Computed values

With HISS, we obtain for a two-dimensional structure of BSe (two layers, parallel, Se over B) an EA of 2.6 eV.
With PBEsol+D3(BJ), we obtain for a two-dimensional structure of GaSe (two layers, parallel, Se over Se) an EA of 3.8 eV.